DFT results

SevenNet-l3i5 (machine-learned potential) run on cubic TiGaRuIr (space group F-43m), 1 + 1 superlattice finished: formation energy per atom = -0.76 eV per atom
r2SCAN+rVV10 run on tetragonal Pd2NiPtSi2 (space group P-4m2), 1 + 1 superlattice finished: formation energy per atom = -0.67 eV per atom
r2SCAN run on triclinic Sn3Pb3SeSTe4 (space group P1), 2 + 2 superlattice finished: formation energy per atom = -0.43 eV per atom
LDA run on monoclinic BaSrCa2Ag2 (space group C2/m), 2 + 2 superlattice (remark: doubtful: it includes the strain energy of another functional's geometry) finished: formation energy per atom = -0.11 eV per atom
rMS-RPBEl run on monoclinic BaSrCaIn2Sb4 (space group Cm), 1 + 1 superlattice (remark: doubtful: it includes the strain energy of another functional's geometry) finished: formation energy per atom = -0.70 eV per atom
PET-MAD-S 1.6 (machine-learned potential) run on tetragonal Hf4CN2 (space group I-4m2) finished: formation energy per atom = -1.48 eV per atom
PET-OMat-S (machine-learned potential) run on tetragonal RbKBa2P2 (space group P-4m2), 2 + 2 superlattice finished: formation energy per atom = -0.64 eV per atom
PBEsol run on monoclinic Mg2Zn2SSe3 (space group Cm) finished: formation energy per atom = -0.97 eV per atom
OFR2 run on CuAl2Ru2 (space group P2/c), 2 + 2 superlattice (remark: doubtful: it includes the strain energy of another functional's geometry) finished: formation energy per atom = -0.22 eV per atom
SevenNet-l3i5 (machine-learned potential) run on orthorhombic Pd4Ag2AlGa (space group Pmmm), 2 + 2 superlattice finished: formation energy per atom = -0.57 eV per atom
r2SCAN run on cubic K2FeRuO6 (space group Fm-3m), 1 + 1 superlattice (remark: doubtful) finished: formation energy per atom = -1.39 eV per atom
PET-OMat-S (machine-learned potential) run on monoclinic Ca2LaScCu2Se6 (space group Pm), 1 + 1 superlattice finished: formation energy per atom = -1.45 eV per atom